First-principles data

- Cu$_{2}$O(100) slab with 5.6 bridge-bonded OH per nm² (native Cu oxide model), reaction Hf(NMe2)4 → Hf(NMe2)3* + NMe2* (Hf(NMe2)4 = tetrakis(dimethylamido)hafnium) at a full inhibitor layer of butylphosphonic acid (bound by BuPO3H2 + OH* → PC4H10O3* + H2O; 5.6 per nm²), less one molecule per cell,, in-plane cell area 1.43 nm²: optB88-vdW//r²SCAN+rVV10 (remark: not checked against measurements; from a constrained structure, not a true saddle; the reference layer relaxed to a lower form) TS energy relative to separated reactants 7.31 eV, energy barrier with respect to the adsorbed state 8.31 eV
- a-SiBCN containing 8 at.% H (Si$_{28}$B$_{24}$N$_{54}$C$_{8}$H$_{10}$ cell), reaction B-C + H2O → B-OH + H-C of one molecule with one B-C bond, at a representative 1.6 Å B–C bond, with the attacked B coordinated by 2 N and 1 C, and the leaving C by 4 B at 108°, 118° and 119° to that bond: PBE0-D3(BJ) on r²SCAN+rVV10 geometries (remark: barely checked against measurements; the glass is a bond-switching model; this glass's gap and easiest reactions may be those of defects; probably about 0.2 eV too low, to judge by coupled cluster on molecules) saddle-point energy (isolated molecule + pristine glass taken as zero) 1.11 eV, transition-state energy above the molecule's lowest state beside the bond 1.61 eV